Simulation summary

crystal; space group; functional; formation energy per atom [eV atom⁻¹]; experiment
AlCu; P-6m2; PET-OMat-S (machine-learned potential); -0.15; AlCu (η2, C2/m): formation enthalpy = -39.9 kJ/mol